Simulation summary

Task: estimate the r2SCAN+rVV10 result for NpTeI [Pmmn].
Answer: mh* (∥ layers) 0.68 mₑ, density of states effective mass of holes 2.2 mₑ, 300 K effective density of valence-band states NV 8e+19 cm^-3, energy offset ΔE to the next same-spin valence band 0.28 eV and absolute VBM↑–VBM↓ separation 0.10 eV

Q: What does r2SCAN+U+rVV10 give for SnVBr4 [P2/m]?
A: The mh* (∥ layers) is 2.0 mₑ, the density of states effective mass of holes is 1.6 mₑ, the 300 K effective density of valence-band states NV is 5.1e+19 cm^-3, the energy offset ΔE to the next same-spin valence band is 0.58 eV and the absolute VBM↑–VBM↓ separation is 0.56 eV.

Task: estimate the r2SCAN+U+rVV10 result for Co5FeO12 [C2/m].
Answer: mh* (∥ layers) 2.6 mₑ, density of states effective mass of holes 3.8 mₑ, 300 K effective density of valence-band states NV 1.9e+20 cm^-3, energy offset ΔE to the next same-spin valence band 0.09 eV and absolute VBM↑–VBM↓ separation 0.11 eV

Q: What does r2SCAN+rVV10 give for Bi2CuF12 [P-1]?
A: The mh* (∥ layers) is 3.9 mₑ, the density of states effective mass of holes is 4.9 mₑ, the 300 K effective density of valence-band states NV is 2.8e+20 cm^-3, the energy offset ΔE to the next same-spin valence band is 1.12 eV and the absolute VBM↑–VBM↓ separation is 0.90 eV.